crystal & space group & system & functional & lowest optical phonon frequency at Γ (imaginary shown as negative) [cm⁻¹] \\
\hline
FeNi7 & Fm-3m & - & EAM (force field) & 127.2 \\
NbTaAl$_{10}$ & P312 & - & PET-OMat-S (machine-learned potential) & 127.2 \\
TiZr$_{2}$MoN$_{4}$ & P3m1 & - & PET-OMat-S (machine-learned potential) & 94.61 \\
CrB-type CaSi & - & -1% [100] uniaxial strain & HSE & 145.8 \\
Ir2AlSi & Fm-3m & - & LDA & 121.9 \\
Sc$_{2}$GaP & Cmcm & +1% (001) biaxial strain, out-of-plane dimension fixed & r²SCAN & 80.96 \\
La$_{3}$Zn$_{2}$Al & P4/mmm & - & SevenNet-l3i5 (machine-learned potential) & 55.35 \\
AgIn2PSe2 & I-4m2 & -0.5% biaxial strain in the (001) plane & r²SCAN & 29.54 \\